| crystal | symmetry | system | theory | remark | result |
|---|---|---|---|---|---|
| Sb2AsSe2 | C2/m | Bi substituting for Sb (3-fold site), 1 in 12 | r²SCAN+D3(BJ) | - | substitution energy E_sub -0.14 eV |
| Sn3HfS2Se6 | Pm | iodine incorporated on the sulfur sublattice (next to 1 Hf and 2 Sn), 1 in every 4 substituted | r²SCAN+D3(BJ) | - | lattice parameter along the a axis 6.653 Å; b 3.788 Å; unit cell dimension c 12.59 Å; mean distance between the dopant and its 3 nearest neighbours 3.029 Å; ΔV_atom/V_atom 3.939 % |
| Li2B2S5 | Cmcm | carbon incorporated on the boron sublattice, 1 in every 8 substituted | PBEsol+D3(BJ) | doubtful | computed maximum gap around the Fermi energy 1.506 eV |
| MgZrIrAl | F-43m | - | DFT-HSE06 | - | lattice parameter along the a axis 6.404 Å |
| intermetallic Ti3Ru2Cu | P4/mmm | - | r²SCAN+SOC | - | density of states N(E) averaged over approximately EF ± 0.4 eV 0.636 states/eV per atom |
| intermetallic Ag3Sn(10-10) surface | P63/mmc | 10.3 Å thick | rev-vdW-DF2 | doubtful: it includes the strain energy of another functional's geometry | specific surface energy 0.84 J/m2 |
| intermetallic Ag6Cu | I4/mmm | - | DFT-r2SCAN | - | lattice parameter along the a axis 2.893 Å; unit cell dimension c 27.52 Å |
| intermetallic ScCu2Zn10 | P-1 | neutral zinc vacancy defect (12-fold site), 26 atoms per supercell, pure elements as reference | r²SCAN+D3(BJ) | doubtful: it includes the strain energy of another functional's geometry | formation energy 1.34 eV |